{"formula": "NaCl-type YAs", "case": "neutral V_As defect, 32-atom cell, Y-rich", "xc": "PBEsol", "formation energy [eV]": 0.09}
{"formula": "MgMnS2", "sg": "Pm", "case": "neutral V_Mg defect, 32-atom cell, from the pure elements", "xc": "PBE", "formation energy [eV]": 2.61}
{"formula": "LaYAl2O6", "sg": "R32", "case": "neutral Al vacancy, 40-atom cell, from the pure elements", "xc": "SevenNet-l3i5 (machine-learned potential)", "formation energy [eV]": 11.11}
{"formula": "Mg2HgZnO4", "sg": "P4/mmm", "case": "neutral V_O defect (next to 2 Hg and 4 Mg), 32-atom cell, from the pure elements", "xc": "r2SCAN", "formation energy [eV]": 1.23}
{"formula": "CoF2", "sg": "P42/mnm", "case": "neutral F vacancy, under -1.6% of biaxial strain in the (001) plane, 24-atom cell, F-rich", "xc": "PBEsol", "formation energy [eV]": 4.45}
{"formula": "TiMoS2Se2", "sg": "P3m1", "case": "neutral Mo_Ti defect, 24-atom cell, from the pure elements", "xc": "rev-vdW-DF2", "remark": "doubtful: it includes the strain energy of another functional's geometry", "formation energy [eV]": 1.58}
{"formula": "ordered Ta0.25Nb0.75O2", "sg": "Cmmm", "case": "neutral V_Nb defect (site 2 of 2), 24-atom cell, from the pure elements", "xc": "SevenNet-l3i5 (machine-learned potential)", "formation energy [eV]": 1.01}
{"formula": "Mg3ZnO4", "sg": "R-3m", "case": "neutral Zn-on-Mg antisite (site 2 of 2), 32-atom cell, from the pure elements", "xc": "SevenNet-l3i5 (machine-learned potential)", "formation energy [eV]": 2.74}
{"formula": "ordered In0.5Ga0.5S", "sg": "P-6m2", "case": "neutral H_i defect, 32-atom cell, from the pure elements", "xc": "MACE-MPA-0+D3(BJ) (machine-learned potential)", "formation energy [eV]": 0.40}
{"formula": "WV6N7", "sg": "R-3", "case": "neutral N interstitial, 28-atom cell, from the pure elements", "xc": "r²SCAN+SOC", "remark": "doubtful: it includes the strain energy of another functional's geometry", "formation energy [eV]": 4.02}
{"formula": "Al6C3N2", "sg": "R-3m", "case": "neutral V_Al defect (next to 1 C and 3 N), 33-atom cell, from the pure elements", "xc": "PBE", "formation energy [eV]": 5.37}
{"formula": "GeSc2Te4", "sg": "I-4m2", "case": "neutral Ge_Sc defect (site 2 of 2), 35-atom cell, from the pure elements", "xc": "r2SCAN", "formation energy [eV]": 3.93}
{"formula": "Si2GeO6", "sg": "C2", "case": "neutral V_O defect (site 3 of 3), 54-atom cell, from the pure elements", "xc": "WC", "remark": "doubtful: it includes the strain energy of another functional's geometry", "formation energy [eV]": 5.13}
{"formula": "HfSiC2", "sg": "R3m", "case": "neutral V_Si defect, 28-atom cell, from the pure elements", "xc": "PET-OMat-S (machine-learned potential)", "formation energy [eV]": 5.76}
{"formula": "ordered NbS1.5Se0.5", "sg": "P3m1", "case": "neutral V_Se defect (site 2 of 2), 36-atom cell, from the pure elements", "xc": "MACE-MPA-0 (machine-learned potential)", "remark": "doubtful: it includes the strain energy of another functional's geometry", "formation energy [eV]": 2.12}
{"formula": "SnSi2Ge3", "sg": "P3m1", "case": "neutral V_Si defect (site 2 of 2), 24-atom cell, from the pure elements", "xc": "LDA", "remark": "doubtful: it includes the strain energy of another functional's geometry", "formation energy [eV]": 2.31}
{"formula": "Mo3S4SeTe", "sg": "Cm", "case": "neutral Te_i defect, 27-atom cell, from the pure elements", "xc": "PET-OMat-S+D3(BJ) (machine-learned potential)", "formation energy [eV]": 4.62}
{"formula": "SnSi2", "sg": "P3m1", "case": "neutral V_Sn defect (site 2 of 2), 24-atom cell, Si-rich", "xc": "r2SCAN", "remark": "doubtful: it includes the strain energy of another functional's geometry", "formation energy [eV]": 4.29}
{"formula": "CoNi3Si8", "sg": "C2/m", "case": "neutral V_Si defect (site 2 of 4), 36-atom cell, from the pure elements", "xc": "LDA", "remark": "doubtful: it includes the strain energy of another functional's geometry", "formation energy [eV]": 1.65}
{"formula": "NiHfO3", "sg": "R-3", "case": "neutral V_Hf defect, 40-atom cell, from the pure elements", "xc": "PBE", "remark": "doubtful", "formation energy [eV]": 9.45}
{"formula": "1T-SnSe2", "sg": "P-3m1", "case": "neutral Sn-on-Se antisite, 27-atom cell, Se-rich", "xc": "PBE+D3(BJ)", "formation energy [eV]": 2.53}
{"formula": "MgZn2O3", "sg": "P3m1", "case": "neutral O vacancy (site 6 of 6), 36-atom cell, from the pure elements", "xc": "revPBE", "remark": "doubtful: it includes the strain energy of another functional's geometry", "formation energy [eV]": 3.19}
{"formula": "K2PO3F", "sg": "Pnma", "case": "neutral V_K defect (8-fold site), 28-atom cell, from the pure elements", "xc": "r2SCAN", "formation energy [eV]": 5.16}
{"formula": "InGa3As4", "sg": "P-43m", "case": "neutral As vacancy, 32-atom cell, from the pure elements", "xc": "r2SCAN", "formation energy [eV]": 3.24}